First-principles data

crystal; symmetry; case; functional; result
Cd4Mg6TeS3Se6; Pm, monoclinic; -; MACE-MPA-0 (machine-learned potential); "shear modulus (VRH average) 15.90 GPa; Hill-averaged Young's modulus 42.65 GPa; Poisson's ratio from the Hill-averaged bulk and shear moduli 0.341; polycrystalline longitudinal elastic wave velocity vl 4.135 km/s; shear sound speed (polycrystalline) 2.030 km/s; elastic Debye temperature θD 224.0 K"
TiNAt; Pmmn, orthorhombic; constrained to the HfNAt lattice; rev-vdW-DF2; "shear modulus (VRH average) 17.51 GPa; Hill-averaged Young's modulus 39.73 GPa; Poisson's ratio from the Hill-averaged bulk and shear moduli 0.135"
HfTiCl6; Fm-3m, cubic; -; SevenNet-l3i5 (machine-learned potential); "shear modulus (VRH average) 20.43 GPa; Hill-averaged Young's modulus 52.93 GPa; C11 102.6 GPa; C12 13.41 GPa; C44 11.37 GPa; Poisson's ratio from the Hill-averaged bulk and shear moduli 0.295"
CoRuZrSi2; F222, orthorhombic; -; PET-OMat-S (machine-learned potential); "shear modulus (VRH average) 89.46 GPa; Hill-averaged Young's modulus 229.8 GPa; Poisson's ratio from the Hill-averaged bulk and shear moduli 0.284; polycrystalline longitudinal elastic wave velocity vl 6.536 km/s; shear sound speed (polycrystalline) 3.587 km/s; elastic Debye temperature θD 486.2 K"
PdPbF6; R-3m, rhombohedral; -; PET-MAD-S 1.6 (machine-learned potential); "shear modulus (VRH average) 21.49 GPa; Hill-averaged Young's modulus 58.13 GPa; C11 79.69 GPa; C12 55.56 GPa; C13 46.20 GPa; C33 150.0 GPa"
K2TlBr3; Immm, orthorhombic; -; PBEsol; "shear modulus (VRH average) 7.77 GPa; Hill-averaged Young's modulus 20.26 GPa; Poisson's ratio from the Hill-averaged bulk and shear moduli 0.304; polycrystalline longitudinal elastic wave velocity vl 2.594 km/s; shear sound speed (polycrystalline) 1.376 km/s"
Ti4VAl3; I4/mmm, tetragonal; -; PBEsol; "shear modulus (VRH average) 49.62 GPa; Hill-averaged Young's modulus 132.0 GPa; C11 230.7 GPa; C12 35.56 GPa; C13 122.6 GPa; C33 140.1 GPa"
Cs2NaScCl6 double perovskite; Fm-3m, cubic; constrained to the Cs2NaTbCl6 lattice; PBEsol; "shear modulus (VRH average) 8.92 GPa; Hill-averaged Young's modulus 22.09 GPa; C11 27.38 GPa; C12 7.37 GPa; C44 8.26 GPa"
Ni3Ag; Pmm2, orthorhombic; -; SevenNet-l3i5 (machine-learned potential); "shear modulus (VRH average) 48.87 GPa; Hill-averaged Young's modulus 133.5 GPa; Poisson's ratio from the Hill-averaged bulk and shear moduli 0.366; polycrystalline longitudinal elastic wave velocity vl 4.992 km/s; shear sound speed (polycrystalline) 2.295 km/s; elastic Debye temperature θD 329.9 K"
HfFe2In; P4/mmm, tetragonal; -; MACE-MPA-0 (machine-learned potential); "shear modulus (VRH average) 69.45 GPa; Hill-averaged Young's modulus 176.0 GPa; C11 221.9 GPa; C12 68.87 GPa; C13 92.37 GPa; C33 184.9 GPa"
CrFe2Rh; I4/mmm; -; MACE-MPA-0 (machine-learned potential); "shear modulus (VRH average) 85.91 GPa; Hill-averaged Young's modulus 216.3 GPa; C11 216.1 GPa; C12 102.4 GPa; C13 121.5 GPa; C33 224.5 GPa"
Zn7HgSe7Te; P3m1; -; Stillinger-Weber (force field); "shear modulus (VRH average) 28.65 GPa; Hill-averaged Young's modulus 75.51 GPa; C11 124.0 GPa; C12 56.62 GPa; C13 42.71 GPa; C33 97.72 GPa"